Simulation summary

compound & space group & system & functional & remark & result & expt. \\
\hline
CaAlSiO$_4$F & C2/c, No. 15 & - & HSE06 & - & theoretical smallest direct band-gap energy E$_g$,dir 7.28 eV & - \\
LiPd$_2$Al$_3$ & P-3m1, No. 164 & (0001) surface plane & r²SCAN & - & surface energy per unit area 1.23 J/m² & - \\
Ti$_4$Nb$_4$Re$_4$Hg$_3$ & I4/mmm, No. 139 & - & r²SCAN & - & bulk modulus B$_0$ 160 GPa & - \\
RaCdSiTe4 & Ama2 & - & r2SCAN+rVV10 & - & bulk modulus B$_0$ 23 GPa & - \\
Ba4Ge3O10 & P2/c & - & r²SCAN & - & mean atomic volume 16.8 Å³/atom & - \\
monoclinic NaSc₈(NH)(NH₂)₃F₂₀ & #6 & - & an optimally tuned hybrid & - & theoretical band gap E$_g$ 6.37 eV & - \\
α-Zn$_2$V$_2$O$_7$ & - & - & r²SCAN & - & crystal density 3.95 g/cc; E$_{compound}$ − E$_{competing}$ phases -20 meV/atom; crystal binding energy relative to isolated atoms 5.17 eV/atom & - \\
Al7P5Se3 & P3m1 & - & r2SCAN+rVV10 & - & crystal density 2.95 g/cc; E$_{compound}$ − E$_{competing}$ phases 37 meV/atom; crystal binding energy relative to isolated atoms 4.25 eV/atom & - \\
Rb$_2$PdAu$_2$ & Cmce, No. 64 & - & r2SCAN+rVV10 & - & enthalpy of formation -0.23 eV/atom & - \\
Ca$_3$WO$_6$ & P2$_1$/c, No. 14 & - & r²SCAN & - & modulus of rigidity 69 GPa; elastic modulus 177 GPa & - \\
Na$_4$TiTeSe$_3$ & Pnma, No. 62 & - & HSE06 & - & theoretical band gap E$_g$ 2.64 eV & - \\
Ba4MgTeO8 & Cmmm & (100) surface & r2SCAN+rVV10 & - & depth of the valence band maximum below the vacuum level in semilocal DFT 3.43 eV; electron affinity (semilocal DFT) 0.48 eV & - \\
orthorhombic Cr$_2$Mo$_3$O$_{12}$ & - & - & r2SCAN+U & - & theoretical smallest direct band-gap energy E$_g$,dir 2.96 eV & - \\
KCu$_2$TaS$_4$ & Ama2, No. 40 & - & r²SCAN & - & crystal density 4.17 g/cc; E$_{compound}$ − E$_{competing}$ phases -6 meV/atom; crystal binding energy relative to isolated atoms 4.56 eV/atom & - \\
LaGdO$_3$ & Pnma, No. 62 & - & r²SCAN & the magnetic order is undecided & net magnetic moment μ 0.00 μ_B/atom & - \\
Mo$_4$NiGe$_3$ & I4/mcm, No. 140 & (0 0 1) surface plane, no spin & r²SCAN & - & surface energy per unit area 1.97 J/m² & - \\
CaPt2As & Pnma & (201) surface & r²SCAN & - & adsorption energy of intact CH$_4$ (r²SCAN) -0.22 eV & - \\
Y$_7$ScO$_{12}$ & R-3, No. 148 & (21-31) surface plane & r²SCAN & - & adsorption energy of intact H$_2$ (r²SCAN) -0.20 eV & - \\
Zr$_7$As$_8$ & Fm-3m, No. 225 & - & r2SCAN+rVV10 & - & crystal density 6.48 g/cc; E$_{compound}$ − E$_{competing}$ phases 39 meV/atom; crystal binding energy relative to isolated atoms 5.66 eV/atom; Fermi-level density of states 0.42 per eV per atom & - \\
HgMo$_2$O$_7$ & Cmc2$_1$, No. 36 & - & HSE06 & - & theoretical band gap E$_g$ 2.27 eV & - \\
A-site-ordered perovskite SrCu$_3$Ti$_4$O$_{12}$ & - & - & r2SCAN+U & - & crystal density 5.34 g/cc; E$_{compound}$ − E$_{competing}$ phases 10 meV/atom & - \\
Sr9Bi2Te6 & P21/c & - & r2SCAN+rVV10 & - & mean atomic volume 38.7 Å³/atom & - \\
Pt4Cu5Zn & P4/m & - & r²SCAN & - & crystal density 14.59 g/cc; E$_{compound}$ − E$_{competing}$ phases 21 meV/atom; crystal binding energy relative to isolated atoms 4.61 eV/atom; Fermi-level density of states 0.39 per eV per atom & - \\
BaPdAl & P2$_1$3, No. 198 & (2 1 0) surface plane & r²SCAN & - & vacuum work function 2.95 eV & - \\
Cu$_6$BC$_5$N$_2$ & P3m1, No. 156 & - & r2SCAN+rVV10 & - & crystal density 6.55 g/cc; E$_{compound}$ − E$_{competing}$ phases 214 meV/atom; crystal binding energy relative to isolated atoms 5.65 eV/atom; Fermi-level density of states 0.17 per eV per atom & - \\
Mg$_{17}$AlTe$_{18}$ & P2/m, No. 10 & $\mathrm{Na_{Mg}}$ & r2SCAN, against HSE06's band edges & - & E$_C$ − E$_D$ 1.02 eV; acceptor ionization energy ΔE$_A$ from the valence band edge 1.78 eV; min(E$_T$ − E$_V$, E$_C$ − E$_T$) for the deepest defect level 1.02 eV & - \\
Pb(CO3)2 & Pa-3 & - & r²SCAN & - & net magnetic moment μ 0.00 μ_B/atom & - \\
MgB$_4$ & Pnma, No. 62 & - & r2SCAN+rVV10 & - & enthalpy of formation -0.17 eV/atom & formation enthalpy -25.1 kcal/mol, or -0.218 eV/atom (298 K, high-temperature equilibrium) \\
Pd$_3$PtB$_2$ & P2$_1$, No. 4 & - & r²SCAN & - & modulus of rigidity 47 GPa; elastic modulus 132 GPa & - \\
LiNb$_6$In$_2$B$_3$Bi$_2$ & P-3m1, No. 164 & - & r²SCAN & - & mean atomic volume 17.7 Å³/atom & - \\
SbS$_2$ & P-3m1, No. 164 & - & r2SCAN+rVV10 & - & net magnetic moment μ 0.00 μ_B/atom & - \\
GeHgNa$_2$O$_4$ & Pmn2$_1$ & - & r²SCAN & - & bulk modulus B$_0$ 71 GPa & - \\